DFT results

an N vacancy with added H near the interface of Si3N4 on the polar faces of Al0.25Ga0.75N, 1.4 Å into the Al0.25Ga0.75N from interface 1, the metal face, (0001), of Al0.25Ga0.75N against Si3N4; DFT (r2SCAN) (remark: one site in one model; the passivant doesn't stay bonded at the defect; its depth differs with its charge; the same calculation in HSE06 missed its lab check); +2/+1 CTL relative to the Al0.25Ga0.75N VBM: 2.14 eV; +1/0 CTL relative to the Al0.25Ga0.75N VBM: 2.18 eV